Simulation summary

Crystal, Functional, Remark, Thermodynamic threshold energy at 0 K [eV]
the gas-phase ion-pair formation e⁻ + GeCl3(OH) → GeCl3⁺ + OH⁻ + e⁻, ωB97M-V//ωB97X-D3(BJ), not checked against measurements, 10.89
gas-phase DI process e⁻ + SnH3(SiH3) → 2e⁻ + SnH3⁺ + SiH3, PBE0-D3(BJ)//ωB97X-D3(BJ), not checked against measurements, 10.41
the gas-phase dissociative electron attachment e⁻ + WF(OH) → W(OH) + F⁻, B2GP-PLYP-D3(BJ)//ωB97X-D3(BJ), not checked against measurements; a ground state's spin is unsure, 3.07
the gas-phase dissociative electron attachment e⁻ + TaFCl3 → TaFCl2⁻ + Cl, r²SCAN-D4//ωB97X-D3(BJ), not checked against measurements, 3.33